Computed values

compound; symmetry; functional; formation energy [eV/atom]
Cl4 K2 Np1 O2; C2/m, monoclinic; r²SCAN+rVV10; -2.4